compound; symmetry; theory; mean Bader charge on potassium atoms [e]; mean Bader charge on iron atoms [e]; mean Bader charge on indium atoms [e]; mean Bader charge on hydrogen atoms [e]
KFeInH6; P312; r2SCAN; 0.83; 0.44; 1.19; -0.41